Simulation summary

Task: estimate the HSE06 result for Te on P's site next to a vacancy of Ga in zinc-blende GaP (F-43m) (charge -1, spin 1/2, about Cs symmetry, nucleus: P with 4 Ga at 2.36 to 2.38 Å, 3.79 Å from the atom with the most spin, mean of 2 alike) (remark: the isotropic part lacks core polarization).
Answer: ³¹P isotropic hyperfine interaction a_iso 42.3 MHz and anisotropic part of the ³¹P hyperfine tensor, (A∥ − a_iso)/2 18.0 MHz

Q: What does PBEsol on HSE06 geometries give for a missing O atom complexed with a P-on-Si substitution (v_O–P_Si) in zircon (ZrSiO4) (charge 0, spin 1/2, about Cs symmetry, nucleus: P with 3 O at 1.60 to 1.63 Å, part of the defect, 3.08 Å from the atom with the most spin) (remark: the isotropic part lacks core polarization; in a test radical the isotropic part was over 25% off the all-electron value)?
A: The ³¹P isotropic hyperfine interaction a_iso is 918 MHz and the anisotropic part of the ³¹P hyperfine tensor, (A∥ − a_iso)/2 is 18.0 MHz.